Computed values

crystal	symmetry	case	functional	surface energy γ [J/m2]
Sc2IrCo	Fm-3m	(110)-oriented surface, 11.1 Å thick layer	PET-OMat-S (machine-learned potential)	1.68